DFT results

1. D019 Fe3Ga (P63/mmc), Pt substituting for Fe, 8.33% Pt: r2SCAN+rVV10 near-Fermi-level density of states (DOS, window half-width ≈ 0.4 eV) 0.564 states/eV per atom, spin polarisation near the Fermi level -41.71 %, cell spin magnetic moment 28.09 μB, maximum spin magnetic moment on a single atom 2.773 μB
2. trigonal Li₂UN₂ (P-3m1), C_N, 1 in 18: MS-PBEl near-Fermi-level density of states (DOS, window half-width ≈ 0.4 eV) 0.767 states/eV per atom, spin polarisation near the Fermi level 76.76 %, cell spin magnetic moment 16.99 μB, maximum spin magnetic moment on a single atom 1.865 μB
3. RuNi4Si10 (R-3m), Ge substituting for Si (site 4 of 5), 10% Ge: HSE06 hybrid DFT near-Fermi-level density of states (DOS, window half-width ≈ 0.4 eV) 0.202 states/eV per atom
4. orthorhombic TiNi₃Si₄ (Pmc2₁), neutral V_Ni (8-fold site), 32-atom cell: DFT-LDA near-Fermi-level density of states (DOS, window half-width ≈ 0.4 eV) 0.454 states/eV per atom
5. orthorhombic PtSnTe (Pca2₁), neutral V_Sn, 24-atom cell: DFT (PBEsol) near-Fermi-level density of states (DOS, window half-width ≈ 0.4 eV) 0.291 states/eV per atom
6. cubic PtAg₇ (Fm-3m): optB88-vdW near-Fermi-level density of states (DOS, window half-width ≈ 0.4 eV) 0.240 states/eV per atom
7. tetragonal SrLa₂Ag (P4mm): PBEsol+D3(BJ) near-Fermi-level density of states (DOS, window half-width ≈ 0.4 eV) 1.228 states/eV per atom
8. tetragonal LaPd₄Ge₂ (P4₂/mnm): r2SCAN meta-GGA near-Fermi-level density of states (DOS, window half-width ≈ 0.4 eV) 0.521 states/eV per atom
9. rhombohedral MgLaPt₄Al₂ (R-3m), Si_Al, 1 in 8: r2SCAN+SOC near-Fermi-level density of states (DOS, window half-width ≈ 0.4 eV) 0.351 states/eV per atom
10. trigonal Ti₃Re₈Al (P3m1): DFT (PBEsol) near-Fermi-level density of states (DOS, window half-width ≈ 0.4 eV) 0.815 states/eV per atom
11. tetragonal Ti₂NbC₂N (I4mm), neutral V_Ti (next to 2 C and 4 N), 30-atom cell: BEEF-vdW near-Fermi-level density of states (DOS, window half-width ≈ 0.4 eV) 0.286 states/eV per atom
12. trigonal Ta₃W₂Mo (P3m1): HSE06 hybrid DFT near-Fermi-level density of states (DOS, window half-width ≈ 0.4 eV) 0.636 states/eV per atom
13. Zr2Al2Si2C5 (R-3m), Ga substituting for Al, 25% Ga: SG4 near-Fermi-level density of states (DOS, window half-width ≈ 0.4 eV) 0.137 states/eV per atom
14. Y8GaSe4S3 (R-3m), I substituting for Se (site 2 of 2), 25% I: WC near-Fermi-level density of states (DOS, window half-width ≈ 0.4 eV) 0.372 states/eV per atom
15. trigonal TaNbMo₂C₂ (P3m1), neutral Bᵢ, 24-atom cell: r2SCAN meta-GGA near-Fermi-level density of states (DOS, window half-width ≈ 0.4 eV) 0.395 states/eV per atom
16. trigonal SnPt₂S₂Se₄ (P3m1): rVV10 near-Fermi-level density of states (DOS, window half-width ≈ 0.4 eV) 0.194 states/eV per atom